Computed values

Crystal	Space group	Case	experiment	Functional	Remark	Formation energy [eV per atom]
Nb4Co5NiAl2	#38	-	-	HSE06	-	0.00
BaCaAu2As2	P-3m1	-	-	LDA	doubtful: it includes the strain energy of another functional's geometry	-0.95
LaRu2GeP	#107	-	-	SG4	doubtful: it includes the strain energy of another functional's geometry	-0.94
ZnBi2O6	#162	-	-	LDA	doubtful: it includes the strain energy of another functional's geometry	-0.89
Yb2CoNi3Si4	C222	-	-	AM05	doubtful: it includes the strain energy of another functional's geometry	-0.76
SrAg3Al2	P6/mmm	-	-	SOGGA	doubtful: it includes the strain energy of another functional's geometry	-0.23
Pb6STe5	C2/m	-	-	HSE06	-	-0.47
CaNi3	#166	-	-	PBEsol	-	-0.15
Ag2InGaSeTe3	#1	-	-	MACE-MPA-0 (machine-learned potential)	-	-0.35
W3MoSe4Te4	Pm	-	-	r²SCAN+rVV10	doubtful: it includes the strain energy of another functional's geometry	-0.34
ZrTi2Co6P6	#69	-	-	r²SCAN	-	-0.82
CsRbAg2S6	C2	-	-	r²SCAN	-	-0.54
Au2AgCuIn	#160	-	-	r²SCAN	-	0.07
Mg8AuAl2	#71	-	-	r²SCAN+rVV10	doubtful: it includes the strain energy of another functional's geometry	-0.12
hexagonal Ga2S3	-	-	Ga2S3 (Cc): formation enthalpy = -516.3 kJ/mol, or -1.07 eV/atom (298 K)	WC	doubtful: it includes the strain energy of another functional's geometry	-0.69
TiMnPtAl	#216	-	-	MACE-MPA-0 (machine-learned potential)	-	-0.69
TaMo5Ir6	#25	-	-	r²SCAN	-	-0.39
CdHg2Te3	#36	-	-	LDA	-	-0.14
Hf4TiV2N7	R3m	-	-	r²SCAN	not the ground state; doubtful: it includes the strain energy of another functional's geometry	-1.73
BaAu2GeS2Se2	#18	-	-	MACE-MPA-0 (machine-learned potential)	-	-0.72
PtAg8	#139	-	-	r²SCAN+D3(BJ)+SOC	doubtful: it includes the strain energy of another functional's geometry	-0.01
Sc2S3	Fddd	-	formation enthalpy = -1171.5 kJ/mol (298 K)	HSE06	-	-2.18
Ti5V3C2N2	#8	-	-	LDA	doubtful: it includes the strain energy of another functional's geometry	-1.14
KCdBiCl6	P312	-	-	AM05	doubtful: it includes the strain energy of another functional's geometry	-1.30
Na3LiCa4Tl4Sn4	#215	-	-	r²SCAN+D3(BJ)-ATM	-	-0.46
Ti6PtTe2	#189	-	-	PET-MAD-S 1.6 (machine-learned potential)	-	-0.63
TbCo2B2	#139	-	-	PBEsol	not the ground state	-0.62
PtPdTe3S	#156	isolated sheet, layer number N = 1	-	HSE06+D3(BJ)	doubtful: it includes the strain energy of another functional's geometry	-0.22
Rb2MoCl4Br2	#139	-	-	PET-OMat-S (machine-learned potential)	-	-1.50
In5PAs4	#44	-	-	MS0	doubtful: it includes the strain energy of another functional's geometry	-0.26
Cs5CuBi2	R-3m	-	-	PBEsol	-	-0.31
Ca3Sn	#176	-	-	HSE06	doubtful: it includes the strain energy of another functional's geometry	-0.48